Mo6SnSe8 Chevrel phase, arsenic on the tin site (As_Sn), 1/4 substitution by PBEsol → mean density of states in a window of roughly ±0.4 eV centred on EF 0.475 states/eV per atom
Ta3Nb2C5 in Immm by PBEsol → mean density of states in a window of roughly ±0.4 eV centred on EF 0.339 states/eV per atom
Si2GeSn in Pmm2, neutral tin-on-silicon antisite defect (Sn_Si) (site 2 of 4), supercell size: 32 atoms by HSE06 → mean density of states in a window of roughly ±0.4 eV centred on EF 0.052 states/eV per atom
Ba2FeTaO6 in P4/mmm, neutral oxygen monovacancy (V_O) (next to 2 Fe), supercell size: 30 atoms by PBEsol (remark: not the ground state) → mean density of states in a window of roughly ±0.4 eV centred on EF 0.273 states/eV per atom, spin polarization near EF -66.27 %, total magnetic moment per cell 11.14 Bohr magnetons, largest on-site spin moment 3.272 Bohr magnetons
Si8Ge5Sn3 in P1, neutral Ge vacancy (site 2 of 5), 32-atom cell by r²SCAN → mean density of states in a window of roughly ±0.4 eV centred on EF 0.180 states/eV per atom
D022 TiAl3 in I4/mmm by mBEEF → mean density of states in a window of roughly ±0.4 eV centred on EF 0.442 states/eV per atom
B2 IrAl in Pm-3m by SG4 → mean density of states in a window of roughly ±0.4 eV centred on EF 0.355 states/eV per atom
LaYBiTe in R3m, neutral bismuth-on-yttrium antisite defect (Bi_Y), supercell size: 52 atoms by PBEsol → mean density of states in a window of roughly ±0.4 eV centred on EF 0.460 states/eV per atom
CaPd7 in Fm-3m, neutral Ca vacancy, 32-atom cell by r2SCAN+SOC → mean density of states in a window of roughly ±0.4 eV centred on EF 1.202 states/eV per atom
Ti2Ta in P21/m by r2SCAN+SOC → mean density of states in a window of roughly ±0.4 eV centred on EF 1.313 states/eV per atom
Sr2Ti2O5 in P4/mmm by r²SCAN → mean density of states in a window of roughly ±0.4 eV centred on EF 0.328 states/eV per atom
Sr5Pb3F in Fmmm by r²SCAN → mean density of states in a window of roughly ±0.4 eV centred on EF 0.567 states/eV per atom
CaLaIr in Pnma by r²SCAN → mean density of states in a window of roughly ±0.4 eV centred on EF 0.577 states/eV per atom
AuCuSn2 in P1, germanium on the tin site (Ge_Sn) (site 3 of 6), 1/12 substitution by vdW-DF2 → mean density of states in a window of roughly ±0.4 eV centred on EF 0.370 states/eV per atom
Y3ZrIr8 in Cm, hafnium on the yttrium site (Hf_Y) (next to 12 Ir, 1 Y and 3 Zr), 1/9 substitution by vdW-DF-C09 → mean density of states in a window of roughly ±0.4 eV centred on EF 0.739 states/eV per atom
Ti3VC3 in Cmcm, neutral carbon monovacancy (v_C) (site 1 of 2), supercell size: 28 atoms by PBEsol (remark: doubtful: the average over energy may be far from the value at the Fermi level itself, and can even change the other way) → mean density of states in a window of roughly ±0.4 eV centred on EF 0.508 states/eV per atom
Cr5Rh in P4/mmm, molybdenum on the chromium site (Mo_Cr) (13-fold site), 1/20 substitution by r2SCAN+rVV10 (remark: doubtful) → mean density of states in a window of roughly ±0.4 eV centred on EF 0.604 states/eV per atom, spin polarization near EF 65.91 %, total magnetic moment per cell 12.43 Bohr magnetons, largest on-site spin moment 2.898 Bohr magnetons
Ti3Sn in Pm-3m, zirconium on the tin site (Zr_Sn), 1/8 substitution by r2SCAN-L → mean density of states in a window of roughly ±0.4 eV centred on EF 1.390 states/eV per atom
MnIr4Ga3 in I4/mmm, iron on the manganese site (Fe_Mn), 1/4 substitution by r²SCAN → mean density of states in a window of roughly ±0.4 eV centred on EF 0.219 states/eV per atom, spin polarization near EF 30.51 %, total magnetic moment per cell 18.5 Bohr magnetons, largest on-site spin moment 3.958 Bohr magnetons
ZrS in P4/nmm by r²SCAN → mean density of states in a window of roughly ±0.4 eV centred on EF 0.596 states/eV per atom
Mg6CuGa2 in P-62m, neutral magnesium monovacancy (V_Mg) (13-fold site), supercell size: 27 atoms by optB86b-vdW → mean density of states in a window of roughly ±0.4 eV centred on EF 0.362 states/eV per atom
Ca2IrPdN2 in Pmmm by LDA → mean density of states in a window of roughly ±0.4 eV centred on EF 0.435 states/eV per atom
Mo2Ir3Rh3 in P-6m2, platinum on the iridium site (Pt_Ir), 1/9 substitution by LDA → mean density of states in a window of roughly ±0.4 eV centred on EF 0.776 states/eV per atom
UAl3 in Pm-3m, neutral aluminum monovacancy (V_Al), supercell size: 32 atoms by LDA → mean density of states in a window of roughly ±0.4 eV centred on EF 1.595 states/eV per atom, total magnetic moment per cell 0.000 Bohr magnetons, largest on-site spin moment 1.824 Bohr magnetons
ScTiNi4Al2 in P4/mmm, indium on the aluminum site (In_Al) (14-fold site), 1/8 substitution by BEEF-vdW → mean density of states in a window of roughly ±0.4 eV centred on EF 0.681 states/eV per atom
Cd2SnSiAs4 in I-42m, neutral copper at an interstitial site (Cu_i), supercell size: 32 atoms by HSE06 → mean density of states in a window of roughly ±0.4 eV centred on EF 0.119 states/eV per atom
Hf4SnC2Bi in P-6m2 by vdW-DF3-opt2 (remark: doubtful) → mean density of states in a window of roughly ±0.4 eV centred on EF 0.398 states/eV per atom
SrCuGe in P4/nmm, neutral strontium-on-copper antisite defect (Sr_Cu), supercell size: 24 atoms by PBEsol → mean density of states in a window of roughly ±0.4 eV centred on EF 0.561 states/eV per atom
TaCoNiSi3 in R3m, indium on the silicon site (In_Si) (next to 3 Co and 1 Ni), 1/12 substitution by vdW-DF-cx → mean density of states in a window of roughly ±0.4 eV centred on EF 0.255 states/eV per atom
Hf3Ti3Al2 in Pmmm, tin on the aluminum site (Sn_Al), 1/8 substitution by HSE06 → mean density of states in a window of roughly ±0.4 eV centred on EF 0.711 states/eV per atom
delafossite PdCoO2 in R-3m by r2SCAN+rVV10 → mean density of states in a window of roughly ±0.4 eV centred on EF 0.175 states/eV per atom
alpha-Co in P63/mmc, substitutional germanium impurity (Ge_Co), 1/36 substitution by MGGAC → mean density of states in a window of roughly ±0.4 eV centred on EF 0.851 states/eV per atom, spin polarization near EF -68.29 %, largest on-site spin moment 1.870 Bohr magnetons